Simulation summary

formula  space group  system  measured  method  remark  E_form [eV per atom]
Ag6ScAl5O12  P-31m  -  -  r2SCAN  doubtful: it includes the strain energy of another functional's geometry  -2.3
ordered Hf₀.₂₅Zr₀.₇₅Si₂  Amm2, no. 38  -  -  optB88-vdW  -  -0.6
SbRuFe2O6  R3  -  -  PBE  -  -1.0
Y4IrCuZn2  R-3m  -  -  r²SCAN+SOC  doubtful: it includes the strain energy of another functional's geometry  -0.5
ordered Ta₀.₂Nb₀.₈N  C2/m, no. 12  -  -  PBE  -  -1.1
YGaAl2N4  P3m1  -  -  MACE-MPA-0 (machine-learned potential)  -  -1.1
Co₄GePt  P6̄m2, no. 187  -  -  optB86b-vdW  doubtful: it includes the strain energy of another functional's geometry  0.0
ordered Nb₀.₄Ta₀.₆C  R3m, no. 160  -  -  revPBE  -  -0.2
TaP  P6̄m2, no. 187  -  -  BLYP  -  -0.8
CaF₂  P4/mmm, no. 123  -  CaF2 (Fm-3m): formation enthalpy = -4.2425 eV/atom (298 K)  vdW-DF  -  -4.1
BeZn₂S₂Te  Imm2, no. 44  -  -  PBE  -  -0.6
SnGe2SiO8  Pmmn  -  -  MACE-MPA-0 (machine-learned potential)  -  -2.0
Ba₂Hg₃As₂O₂  I4/mmm, no. 139  -  -  PBEsol  -  -1.0
BAl₂NP₂  P3m1, no. 156  -  -  PET-MAD-S 1.6+D3(BJ) (machine-learned potential)  -  -0.6
RbNaGeF6  P3m1  -  -  WC  doubtful: it includes the strain energy of another functional's geometry  -2.7
ordered AlAs₀.₅P₀.₅  P3m1, no. 156  ordered P3m1 structure with 33% unlike-atom pairs  -  PBE+D3(BJ)  doubtful: it includes the strain energy of another functional's geometry  -0.5
CdSc₂S₄  P1, no. 1  -  -  PBE  doubtful: it includes the strain energy of another functional's geometry  -1.4
GaSn  P63/mmc  -  -  PBE  -  0.1
Fe₂CoAs₃  Pm, no. 6  -  -  PBE  -  -0.3
TiPdSi₄  R3̄m, no. 166  -  -  PET-OMat-S (machine-learned potential)  -  -0.3
La₂NiZnSb₄  P4̄m2, no. 115  -  -  PET-OMat-S (machine-learned potential)  -  -0.7
Sr3Ti2RuO9  P4/mmm  -  -  r2SCAN  -  -3.0
Ti₄Co₃Ni₅Sn₄  P4̄3m, no. 215  -  -  r2SCAN  doubtful: it includes the strain energy of another functional's geometry  -0.3
InAlO₃  R32, no. 155  -  -  LDA  doubtful: it includes the strain energy of another functional's geometry  -2.5